When an O atom (bonded to 3 Ga; 3.20 Å from the defect) at interstitial H (charge -1; as H on metal; nearest metals Ga at 1.6 Å, Zn at 1.9 Å, Ga at 3.0 Å, Ga at 3.3 Å and Ga at 3.6 Å) in amorphous gallium zinc oxide with an atomic Ga:Zn ratio of 2:1 is calculated with HSE06 on r2SCAN geometries (remark: such values missed their lab check; a learned potential made the glass; usually not the lowest form at this charge; includes a lasting rearrangement of the glass), the nuclear quadrupole coupling constant C_Q of ¹⁷O is 5.62 MHz.